At the r2SCAN-D4//ωB97X-D3(BJ) level, the gas-phase dissociative electron attachment e⁻ + HfCpCl → HfCp⁻ + Cl (remark: not checked against measurements; a ground state's spin is unsure) shows a thermochemical onset at 0 K of 5.04 eV.

According to PBE0-D3(BJ)/SMD//B3LYP-D4, SiH₂(SiH₃)-SiH₃ + OH⁻ + N(CH₃)₄⁺ (aqueous Si–Si cleavage, Si cluster model) (1 M pre-complexed etchant, +3 explicit H2O, associative route) (remark: this method missed its lab check; in ωB97M-V/SMD it lies below a neighboring minimum, so is no barrier from that side) has a ΔG(TS3, H transfer) vs. separated reactants at 25 °C of 30.5 kJ mol⁻¹.